DFT results

Compound; Symmetry; Method; Result
Zr3Ti3SiAs2; P-62m; PBEsol; "elastic constant C33 241.0 GPa; elastic constant C44 105.1 GPa; VRH Poisson's ratio 0.250; aggregate compressional wave velocity VP 6.492 km/s; vt (polycrystal) 3.748 km/s; Debye temperature from elastic constants 480.3 K"
CuPt-ordered Ga2PAs; -; PBEsol; "elastic constant C33 158.2 GPa; elastic constant C44 42.52 GPa; VRH Poisson's ratio 0.240; Vickers hardness (empirical model) 7.236 GPa; aggregate compressional wave velocity VP 5.423 km/s; vt (polycrystal) 3.170 km/s"
KTlSr2Br6; R3; PBEsol; "elastic constant C33 19.73 GPa; elastic constant C44 7.36 GPa; VRH Poisson's ratio 0.369; aggregate compressional wave velocity VP 2.582 km/s; vt (polycrystal) 1.176 km/s; Debye temperature from elastic constants 117.8 K"
Cu3Ag3Al2; P-62m; PBEsol; "elastic constant C33 211.2 GPa; elastic constant C44 55.00 GPa; VRH Poisson's ratio 0.305; aggregate compressional wave velocity VP 4.980 km/s; vt (polycrystal) 2.636 km/s; Debye temperature from elastic constants 361.6 K"
Ca2Hg2SiGe; P-6m2; LDA; "elastic constant C33 55.85 GPa; elastic constant C44 32.11 GPa; VRH Poisson's ratio 0.250; aggregate compressional wave velocity VP 3.787 km/s; vt (polycrystal) 2.185 km/s; Debye temperature from elastic constants 256.3 K"
NiIr5; P-6m2; PBEsol; "elastic constant C33 602.6 GPa; elastic constant C44 97.37 GPa; unscreened plasma energy averaged over polarisation directions 6.841 eV; ħω_p,ab 7.283 eV; Drude plasma energy ħω_p along the c axis 5.856 eV; orientation-averaged ρλ product 5.655 10⁻¹⁶ Ω m²"
BaSbH; R3m; PBEsol; "elastic constant C33 34.70 GPa; elastic constant C44 21.38 GPa; VRH Poisson's ratio 0.279; aggregate compressional wave velocity VP 3.031 km/s; vt (polycrystal) 1.679 km/s; Debye temperature from elastic constants 181.3 K"
LaCdSi; P6_3/mmc; PBEsol; "elastic constant C33 81.22 GPa; elastic constant C44 52.48 GPa; VRH Poisson's ratio 0.241; aggregate compressional wave velocity VP 4.599 km/s; vt (polycrystal) 2.688 km/s; Debye temperature from elastic constants 307.4 K"
Hg2AgAlS4; I-42m; r2SCAN; "elastic constant C33 72.85 GPa; elastic constant C44 22.65 GPa; VRH Poisson's ratio 0.378; aggregate compressional wave velocity VP 3.836 km/s; vt (polycrystal) 1.701 km/s; Debye temperature from elastic constants 199.3 K"
ScGaO3; R32; PBEsol; "elastic constant C33 289.2 GPa; elastic constant C44 78.23 GPa; VRH Poisson's ratio 0.316; aggregate compressional wave velocity VP 7.844 km/s; vt (polycrystal) 4.065 km/s; Debye temperature from elastic constants 616.1 K"
Pt4Cu3; R3; HSE06; "elastic constant C33 310.4 GPa; elastic constant C44 54.44 GPa; VRH Poisson's ratio 0.364; aggregate compressional wave velocity VP 4.172 km/s; vt (polycrystal) 1.929 km/s; Debye temperature from elastic constants 268.9 K"
Zr2Ge; I4/mcm; HISS; "elastic constant C33 272.2 GPa; elastic constant C44 119.7 GPa; VRH Poisson's ratio 0.194; aggregate compressional wave velocity VP 6.230 km/s; vt (polycrystal) 3.839 km/s; Debye temperature from elastic constants 465.9 K"
BaCu2InSn; I-4m2; PBEsol; "elastic constant C33 85.97 GPa; elastic constant C44 39.10 GPa; unscreened plasma energy averaged over polarisation directions 5.042 eV; ħω_p,ab 5.585 eV; Drude plasma energy ħω_p along the c axis 3.725 eV; orientation-averaged ρλ product 12.97 10⁻¹⁶ Ω m²"
Ge4S7Te; R3m; r2SCAN; "elastic constant C33 113.1 GPa; elastic constant C44 18.35 GPa; VRH Poisson's ratio 0.301; aggregate compressional wave velocity VP 4.494 km/s; vt (polycrystal) 2.396 km/s; Debye temperature from elastic constants 289.5 K"
Y6AlSn; P4/mmm; PBEsol; "elastic constant C33 89.01 GPa; elastic constant C44 39.94 GPa; VRH Poisson's ratio 0.247; aggregate compressional wave velocity VP 4.313 km/s; vt (polycrystal) 2.499 km/s; Debye temperature from elastic constants 277.0 K"
CaCuAsN; P4/nmm; HSE06; "elastic constant C33 219.8 GPa; elastic constant C44 54.08 GPa; VRH Poisson's ratio 0.281; aggregate compressional wave velocity VP 5.507 km/s; vt (polycrystal) 3.040 km/s; Debye temperature from elastic constants 402.2 K"
HfZr3Mo4N4; I4mm; PBEsol; "elastic constant C33 495.7 GPa; elastic constant C44 117.4 GPa; VRH Poisson's ratio 0.264; aggregate compressional wave velocity VP 7.024 km/s; vt (polycrystal) 3.978 km/s; Debye temperature from elastic constants 558.6 K"
BaCdCuAs2; I-4m2; PBEsol; "elastic constant C33 67.85 GPa; elastic constant C44 22.05 GPa; unscreened plasma energy averaged over polarisation directions 3.770 eV; ħω_p,ab 3.396 eV; Drude plasma energy ħω_p along the c axis 4.424 eV; orientation-averaged ρλ product 20.38 10⁻¹⁶ Ω m²"
SrPt3Tl2; P6/mmm; HSE06; "elastic constant C33 244.9 GPa; elastic constant C44 36.65 GPa; VRH Poisson's ratio 0.313; aggregate compressional wave velocity VP 3.517 km/s; vt (polycrystal) 1.837 km/s; Debye temperature from elastic constants 219.3 K"
In2AlP2As; P-3m1; HSE06; "elastic constant C33 128.4 GPa; elastic constant C44 27.05 GPa; VRH Poisson's ratio 0.401; aggregate compressional wave velocity VP 4.521 km/s; vt (polycrystal) 1.840 km/s; Debye temperature from elastic constants 229.5 K"
Ta4V3; P6/mmm; PBEsol; "elastic constant C33 345.6 GPa; elastic constant C44 67.37 GPa; VRH Poisson's ratio 0.362; aggregate compressional wave velocity VP 4.693 km/s; vt (polycrystal) 2.185 km/s; Debye temperature from elastic constants 291.8 K"
Nb2Pt; P4/nmm; PBEsol; "elastic constant C33 347.7 GPa; elastic constant C44 51.37 GPa; VRH Poisson's ratio 0.367; aggregate compressional wave velocity VP 4.888 km/s; vt (polycrystal) 2.238 km/s; Debye temperature from elastic constants 293.0 K"
YAgGa2Al; I-4m2; PBEsol; "elastic constant C33 185.8 GPa; elastic constant C44 62.73 GPa; VRH Poisson's ratio 0.251; aggregate compressional wave velocity VP 5.059 km/s; vt (polycrystal) 2.917 km/s; Debye temperature from elastic constants 364.6 K"
Hf2Ti3ZrN6; P-3m1; PBEsol; "elastic constant C33 475.4 GPa; elastic constant C44 215.3 GPa; VRH Poisson's ratio 0.234; aggregate compressional wave velocity VP 7.607 km/s; vt (polycrystal) 4.480 km/s; Debye temperature from elastic constants 676.0 K"